When Ti4Co2Au2Zn (I4/mmm) is calculated with r2SCAN, the net magnetization is 0.00 Bohr magnetons per atom.
When Ba8Hf3Ta4O24 (P-3m1) is calculated with r2SCAN, the mass density is 8.08 g/cm3, the energy relative to competing phases is -3 meV atom⁻¹ and the cohesive energy (E_coh) is 6.92 eV/atom.